MS2 predicts that the (110) face of rock-salt TiN (9.0-Å-thick slab) (remark: doubtful: it includes the strain energy of another functional's geometry) has a surface energy σ of 2.93 J/m2.

PET-OMat-S+D3(BJ) (machine-learned potential) predicts that the (100) face of Zn5S4Te (I-4m2) (5.9-Å-thick slab) (remark: doubtful: the cells may differ in a second way, such as a distortion that only some of them made, so their differences needn't come from the stated change) has a surface energy σ of 0.61 J/m2.

PBE predicts that the (100) face of T′-Nd2CuO4 (I4/mmm) (3.9-Å-thick slab) has a surface energy σ of 0.89 J/m2.

SCAN gives the (110) face of Sc2GaAlN4 (P4/mmm) (10.8-Å-thick slab) (remark: doubtful: it includes the strain energy of another functional's geometry) a surface energy σ of 1.06 J/m2.

PBE+D3 predicts that the (110) face of CuSn4 (Ccce) (11.1-Å-thick slab) (remark: doubtful: it includes the strain energy of another functional's geometry) has a surface energy σ of 0.69 J/m2.

PBE+D3(BJ) gives the (100) face of Ga3N2As (I-4m2) (3.5-Å-thick slab) (remark: doubtful: it includes the strain energy of another functional's geometry) a surface energy σ of 0.69 J/m2.

rigid-ion Morse (force field) predicts that the (111) face of antifluorite Li2O (21.4-Å-thick slab) has a surface energy σ of 0.65 J/m2.

SevenNet-l3i5+D3(BJ) (machine-learned potential) gives the (110) face of HfZrO4 (I41/a) (3.6-Å-thick slab) a surface energy σ of 1.16 J/m2.

r2SCAN predicts that the (100) face of PbCdSe2 (Pmn21) (8.1-Å-thick slab) (remark: doubtful: it includes the strain energy of another functional's geometry) has a surface energy σ of 0.28 J/m2.

SevenNet-0 (machine-learned potential) predicts that the (001) surface of AgReO4 (I41/a) (8.5 Å film) has a surface energy σ of 0.15 J/m2.

PET-OMat-S+D3(BJ) (machine-learned potential) predicts that the (100) face of In2NP (Pmn21) (7.6-Å-thick slab) has a surface energy σ of 0.94 J/m2.

PBEsol gives the (10-10) face of MgCdZnTe3 (P63mc) (3.9-Å-thick slab) a surface energy σ of 0.25 J/m2.

PBE gives the (110) face of TaWO4 (I41md) (7.4-Å-thick slab) (remark: doubtful: it includes the strain energy of another functional's geometry) a surface energy σ of 1.26 J/m2.

PET-MAD-S 1.6 (machine-learned potential) predicts that the (100) face of Zn5S4Se (Imm2) (3.8-Å-thick slab) has a surface energy σ of 0.43 J/m2.

PW91 gives the (10-10) surface of ZrTi2N3 (P-3m1) (10.6 Å film) (remark: doubtful: it includes the strain energy of another functional's geometry) a surface energy σ of 2.72 J/m2.

When the (110) surface of GaP (F-43m) is measured, the surface energy is 1.9 J/m² (zinc-blende, (110) face). PBEsol gives the (110) face of 3C-GaP (9.6-Å-thick slab) a surface energy σ of 0.89 J/m2.

PET-MAD-S 1.6 (machine-learned potential) predicts that the (11-20) surface of Ti2CN (R-3m) (7.5 Å film) has a surface energy σ of 3.59 J/m2.

EAM (force field) gives the (010) face of TaW2Mo3 (Cmm2) (4.5-Å-thick slab) a surface energy σ of 2.26 J/m2.

Experiment gives Fe (δ, Im-3m) a mean surface energy of 2.08 J/m² (at the melting point). LDA gives the (111) face of Fe (Fm-3m) (7.9-Å-thick slab) (remark: doubtful) a surface energy σ of 3.60 J/m2.

PET-MAD-S 1.6 (machine-learned potential) gives the (11-20) face of CuPt-ordered InGaSb2 (4.5-Å-thick slab) a surface energy σ of 0.41 J/m2.

PBEsol predicts that the (100) face of KMgBi (P4/nmm) (9.7-Å-thick slab) has a surface energy σ of 0.43 J/m2.

PET-MAD-S 1.6+D3(BJ) (machine-learned potential) gives the (010) face of PtPdTe4 (P21/c) (6.8-Å-thick slab) a surface energy σ of 0.37 J/m2.

PBEsol predicts that the (100) face of MnP-type PdSi (Pnma) (8.3-Å-thick slab) has a surface energy σ of 1.81 J/m2.

PBE predicts that the (11-20) face of Li2HCl (R-3m) (5.0-Å-thick slab) (remark: doubtful: it includes the strain energy of another functional's geometry) has a surface energy σ of 0.37 J/m2.